With optB88-vdW on rev-vdW-DF2 geometries, we obtain for an ordered monolayer of the carboxylic acid C7HF5O2 (R-COOH → RCOO* + ½ H2, R = pentafluorophenyl) on (0001) face of bare cobalt (2.72 molecules per nm², 1 per cell) (remark: not checked against measurements; uncertain by about 0.2 μB) a change in slab spin moment due to the molecular overlayer (ferromagnetic state) of -0.1 μB per molecule.

With BEEF-vdW on rev-vdW-DF2 geometries, we obtain for an ordered monolayer of the carboxylic acid C7H5F9O2 (R-COOH → RCOO* + ½ H2, R = 1H,1H,2H,2H-perfluorohexyl) on (111) face of bare nickel (3.21 molecules per nm², 1 per cell) (remark: not checked against measurements; uncertain by about 0.2 μB) a change in slab spin moment due to the molecular overlayer (ferromagnetic state) of 0.2 μB per molecule.